Computed values

1. monoclinic Pb5STe4 (space group C2/m, no. 12), Bi_{Pb} (next to 6 Te), 1 of 15 replaced: DFT-PBEsol (remark: doubtful: the cells may differ in a second way, such as a distortion that only some of them made, so their differences needn't come from the stated change) computed widest gap near the Fermi level 0.488 eV
2. trigonal Cu2Mg2Ba3Sb4 (space group P-3m1, no. 164), neutral V_{Ba} (9-fold site), supercell size: 44 atoms: hybrid DFT (HSE06) (remark: doubtful: the k-mesh, or the interpolation on it, may be too coarse) computed widest gap near the Fermi level 0.568 eV
3. GdFeO3-type TiYO3, Ge_{O} (4-fold site), 1 of 24 replaced: hybrid DFT (HSE06) (remark: doubtful) computed widest gap near the Fermi level 0.779 eV; vs experimental value: undoped TiYO3 (Pnma): band gap 1.0 eV (Mott gap, approximate)
4. Mg2AgInS4 (space group I-42m), Bi substituting for Mg, 1 in 10: DFT-PBEsol computed widest gap near the Fermi level 1.539 eV, computed gap between filled and empty levels 0.000 eV
5. trigonal ZnCd5Se5Te (space group P3, no. 143), neutral V_{Cd} (site 1 of 3), supercell size: 36 atoms: optB88-vdW computed widest gap near the Fermi level 0.715 eV, computed gap between filled and empty levels 0.000 eV
6. tetragonal HgBeS2 (space group I-42d, no. 122), Zn_{Be}, 1 of 8 replaced: DFT-PBEsol computed widest gap near the Fermi level 1.354 eV, computed gap between filled and empty levels 1.354 eV
7. rhombohedral Ga7P6As (space group R3m, no. 160), Zn_{Ga} (site 6 of 7), 1 of 21 replaced: hybrid DFT (HSE06) computed widest gap near the Fermi level 1.926 eV, computed gap between filled and empty levels 0.000 eV
8. tetragonal SnAgBaNaS4 (space group I-4, no. 82): revTPSS computed widest gap near the Fermi level 1.350 eV, computed gap between filled and empty levels 1.350 eV
9. ferroelectric NbLiO3 (space group R3c, no. 161), Ge_{Nb}, 1 of 8 replaced: r2SCANh (remark: doubtful: the run may have ended in a false, metastable or unconverged electronic or spin state) computed widest gap near the Fermi level 3.752 eV, computed gap between filled and empty levels 0.000 eV; vs experimental value: undoped NbLiO3 (R3c): band gap 4.19 eV (ultraviolet reflectivity)
10. NaAlPO4F (space group C2/c): MS1 computed widest gap near the Fermi level 6.520 eV, computed gap between filled and empty levels 6.520 eV
11. cubic IrTaSi (space group F-43m, no. 216), Os_{Ir}, 1 of 16 replaced: hybrid DFT (HSE06) computed widest gap near the Fermi level 1.244 eV, computed gap between filled and empty levels 0.000 eV
12. orthorhombic K2Te3 (space group Pnma, no. 62): DFT-PBEsol computed widest gap near the Fermi level 0.655 eV, computed gap between filled and empty levels 0.655 eV
13. tetragonal GaNaTe2 (space group I-42d, no. 122), Si_{Ga}, 1 of 8 replaced: hybrid DFT (HSE06) computed widest gap near the Fermi level 1.361 eV, computed gap between filled and empty levels 0.450 eV, net spin moment of the cell 1 μB, largest spin moment on one atom 0.144 μB
14. Hg2PCl2 (space group C2/m), Ag substituting for Hg (next to 1 Cl and 1 P), 1 in 12: hybrid DFT (HSE06) computed widest gap near the Fermi level 1.354 eV, computed gap between filled and empty levels 0.817 eV, net spin moment of the cell 1 μB, largest spin moment on one atom 0.308 μB
15. rhombohedral AuRb2Cl (space group R-3m, no. 166), Se_{Cl}, 1 of 7 replaced: DSH (remark: doubtful) computed widest gap near the Fermi level 2.635 eV
16. cubic URbO3 (space group Pm-3m, no. 221), Na_{Rb}, 1 of 8 replaced: TASK computed widest gap near the Fermi level 1.929 eV, computed gap between filled and empty levels 1.123 eV